crystal	space group	theory	calculated smallest direct gap [eV]
trigonal GaAlAs2	P3m1	HSE	1.581